Computed values

## hexagonal AlB2P3 (space group P-6m2, No. 187)
PBE+D3(BJ) results
volumetric mass density: 2.549 g/cm3
average nearest-neighbor distance: 2.006 angstrom
a-axis lattice constant: 3.225 angstrom
unit-cell edge length c: 20.47 angstrom
mean distance between the phosphorus site and the 3 closest atoms: 2.035 angstrom

## B2 CoAl (space group Pm-3m, No. 221)
GGA-PBEsol results
volumetric mass density: 6.344 g/cm3
average nearest-neighbor distance: 2.444 angstrom
a-axis lattice constant: 2.823 angstrom
mean distance between the aluminum site and the 8 closest atoms: 2.444 angstrom
experimental value: density = 6.14 g/cm³ (B2, from lattice parameters), a = 2.85 Å (CsCl type)

## monoclinic ScCu2AlO4 (space group C2/m, No. 12)
GGA-PBEsol results
volumetric mass density: 4.836 g/cm3
average nearest-neighbor distance: 1.873 angstrom
a-axis lattice constant: 11.41 angstrom
b: 3.025 angstrom
unit-cell edge length c: 5.293 angstrom
lattice parameter β (conventional cell): 98.68 °

## LiNbO3 (space group Pnma)
GGA-PBE results
volumetric mass density: 4.580 g/cm3
average nearest-neighbor distance: 1.924 angstrom
a-axis lattice constant: 5.130 angstrom
b: 8.830 angstrom
unit-cell edge length c: 4.734 angstrom
shortest Nb nearest-neighbor distance: 1.876 angstrom
experimental value: LiNbO3 (trigonal 3m, R3c): density = 4.64 g/cm³ (single crystal)

## cuprite Cu2O
GGA-PBEsol results
volumetric mass density: 6.322 g/cm3
average nearest-neighbor distance: 1.827 angstrom
a-axis lattice constant: 4.220 angstrom
mean distance between the copper site and the 2 closest atoms: 1.827 angstrom
experimental value: density = 6 g/cm³ (293 to 298 K), a = 4.27 Å

## cubic AgCu2In (space group F-43m, No. 216)
GGA-PBEsol results
volumetric mass density: 9.579 g/cm3
average nearest-neighbor distance: 2.700 angstrom
a-axis lattice constant: 6.236 angstrom
mean distance between the indium site and the 8 closest atoms: 2.700 angstrom

## SnMoSe2Te2 (space group P-6m2)
PBE+D3(BJ) results
volumetric mass density: 7.238 g/cm3
average nearest-neighbor distance: 2.910 angstrom
a-axis lattice constant: 3.315 angstrom
unit-cell edge length c: 15.13 angstrom
mean distance between the tin site and the 6 closest atoms: 3.282 angstrom

## rhombohedral ordered In0.5Ga0.5Sb0.5As0.5 (space group R3m, No. 160)
GGA-PBEsol results
volumetric mass density: 5.542 g/cm3
average nearest-neighbor distance: 2.590 angstrom
a-axis lattice constant: 4.336 angstrom
unit-cell edge length c: 84.20 angstrom
mean distance between the arsenic site and the 4 closest atoms: 2.593 angstrom